First-principles data

TaAl5 (P6322, No. 182) / DFT (r2SCAN) / shear elastic modulus 73.0 GPa / Young modulus 183 GPa / Poisson's ratio 0.25 / theoretical density 5.48 g cm⁻³ / inverse volume compressibility 122 GPa / universal elastic anisotropy index 0.10
La2Cu4ZnGa3 (P-4m2) / DFT (r2SCAN) / shear elastic modulus 27.5 GPa / Young modulus 75.0 GPa / Poisson's ratio 0.36 / theoretical density 7.33 g cm⁻³ / inverse volume compressibility 90.6 GPa / universal elastic anisotropy index 1.0
Sr3LaP3 (P213, No. 198) / r2SCAN+rVV10 / shear elastic modulus 29.5 GPa / Young modulus 73.5 GPa / Poisson's ratio 0.24 / theoretical density 4.25 g cm⁻³ / inverse volume compressibility 48.0 GPa / universal elastic anisotropy index 0.34
TiW7 (Im-3m, No. 229) / DFT (r2SCAN) / shear elastic modulus 133 GPa / Young modulus 347 GPa / Poisson's ratio 0.30 / theoretical density 17.5 g cm⁻³ / inverse volume compressibility 295 GPa / universal elastic anisotropy index 0.09